Calculated properties

- tetragonal BaPd$_{2}$Sn$_{2}$ intermetallic [P4/nmm], (100) face, 9.5 Å film: r²SCAN+D3(BJ)-ATM work function 3.71 eV